Computed values

* Li-Ir-In compound LiIrIn2 [Fm-3m, no. 225], r2SCAN-relaxed structure: DFT-HSE06 ballistic conductance per area (across the (001) plane) 0.780 ×10¹⁵ S/m², ballistic conductance per area (across the (110) plane) 0.761 ×10¹⁵ S/m², ballistic conductance per area (across the (111) plane) 0.777 ×10¹⁵ S/m²
* zirconium digermanide [Cmcm, no. 63], r2SCAN-optimized geometry with lattice parameters c < a < b: DFT-r2SCAN ballistic conductance per area (across the (001) plane) 0.368 ×10¹⁵ S/m², ballistic conductance per area (across the (100) plane) 0.344 ×10¹⁵ S/m², ballistic conductance per area (across the (010) plane) 0.172 ×10¹⁵ S/m², ballistic conductance per area (across the (110) plane) 0.337 ×10¹⁵ S/m², ballistic conductance per area (across the (101) plane) 0.339 ×10¹⁵ S/m², ballistic conductance per area (across the (011) plane) 0.361 ×10¹⁵ S/m²
* Ti2CS [P63/mmc, no. 194], r2SCAN-relaxed structure: DFT-PBEsol ballistic conductance per area (across the (0001) plane) 0.219 ×10¹⁵ S/m², ballistic conductance per area (across the (10-10) plane) 0.266 ×10¹⁵ S/m², ballistic conductance per area (across the (11-20) plane) 0.269 ×10¹⁵ S/m², ballistic conductance per area (across the (10-11) plane) 0.267 ×10¹⁵ S/m²
* Heusler Pd2ZrAl [Fm-3m, no. 225], r2SCAN-relaxed structure: r²SCAN with spin–orbit coupling (remark: the lattice has imaginary phonons at 295 K in one or more functionals) ballistic conductance per area (across the (001) plane) 0.598 ×10¹⁵ S/m², ballistic conductance per area (across the (110) plane) 0.663 ×10¹⁵ S/m², ballistic conductance per area (across the (111) plane) 0.713 ×10¹⁵ S/m²
* Hf-Au compound HfAu [P4/nmm, no. 129], r2SCAN-relaxed structure: r²SCAN with spin–orbit coupling ballistic conductance per area (across the (001) plane) 0.345 ×10¹⁵ S/m², ballistic conductance per area (across the (100) plane) 0.568 ×10¹⁵ S/m², ballistic conductance per area (across the (110) plane) 0.546 ×10¹⁵ S/m², ballistic conductance per area (across the (101) plane) 0.536 ×10¹⁵ S/m², ballistic conductance per area (across the (111) plane) 0.522 ×10¹⁵ S/m²
* ScCo2Si2 [I4/mmm]: DFT-r2SCAN (remark: not checked against measurements) ballistic conductance per area (across the (001) plane) 0.629 ×10¹⁵ S/m², ballistic conductance per area (across the (100) plane) 0.458 ×10¹⁵ S/m², ballistic conductance per area (across the (110) plane) 0.443 ×10¹⁵ S/m², ballistic conductance per area (across the (101) plane) 0.484 ×10¹⁵ S/m², ballistic conductance per area (across the (111) plane) 0.467 ×10¹⁵ S/m², ballistic conductance per area (mean over all planes) 0.519 ×10¹⁵ S/m²
* beta-molybdenum monoboride: LAK (remark: not checked against measurements) ballistic conductance per area (across the (111) plane) 1.04 ×10¹⁵ S/m², ballistic conductance per area (mean over all planes) 1.02 ×10¹⁵ S/m²
* LaOs2B2 (lanthanum osmium boride) [Fddd, no. 70], structure optimized with r2SCAN, axes chosen so that c > b > a: r²SCAN with spin–orbit coupling ballistic conductance per area (across the (001) plane) 0.292 ×10¹⁵ S/m², ballistic conductance per area (across the (100) plane) 0.184 ×10¹⁵ S/m², ballistic conductance per area (across the (010) plane) 0.305 ×10¹⁵ S/m², ballistic conductance per area (across the (110) plane) 0.231 ×10¹⁵ S/m², ballistic conductance per area (across the (101) plane) 0.245 ×10¹⁵ S/m², ballistic conductance per area (across the (011) plane) 0.314 ×10¹⁵ S/m²